First-principles data

Y2Au5F21 [P2/c], (10-2) facet, F-terminated, with F and F beneath by DFT-r2SCAN => occupied surface-state energy relative to the VBM 0.28 eV, tensile surface stress τ averaged over in-plane directions 0.6 N/m
Rb2Ni(H2P2O7)2·2H2O [P-1], (100) facet, O-terminated, with H beneath by r2SCAN+U => occupied surface-state energy relative to the VBM 0.19 eV, tensile surface stress τ averaged over in-plane directions 0.0 N/m
NiP2O6 [C2/c], (110) facet, terminated by a half layer of Ni, with Ni and O beneath by r2SCAN+U => occupied surface-state energy relative to the VBM 0.15 eV, surface LUMO depth below the bulk conduction band minimum 1.66 eV, tensile surface stress τ averaged over in-plane directions -0.4 N/m
Sr2CoTaO6 [Fm-3m], (110) facet, terminated by a half layer of O, with Sr2CoTaO2 beneath by r2SCAN+U => occupied surface-state energy relative to the VBM 0.99 eV, surface LUMO depth below the bulk conduction band minimum 0.17 eV, tensile surface stress τ averaged over in-plane directions 0.5 N/m
CuMg2(PO4)2 [P-1], (010) facet, terminated by a half layer of Cu, with O beneath by DFT-r2SCAN => occupied surface-state energy relative to the VBM 0.38 eV, tensile surface stress τ averaged over in-plane directions 1.1 N/m
In2BP3O12 [P63/m], (10-11) facet, terminated by a half layer of O, with P beneath by DFT-r2SCAN => occupied surface-state energy relative to the VBM 2.34 eV, surface LUMO depth below the bulk conduction band minimum 0.64 eV, tensile surface stress τ averaged over in-plane directions 1.7 N/m
alpha-Mg2P2O7 [P21/c], (010) surface, ending in Mg over Mg and 2 O by DFT-r2SCAN => occupied surface-state energy relative to the VBM 0.22 eV, surface LUMO depth below the bulk conduction band minimum 0.71 eV, tensile surface stress τ averaged over in-plane directions 1.0 N/m
LaAgW2O8 [C2/m], (110) facet, O-terminated, with O and LaAgO2 beneath by DFT-r2SCAN => occupied surface-state energy relative to the VBM 0.19 eV, tensile surface stress τ averaged over in-plane directions 0.4 N/m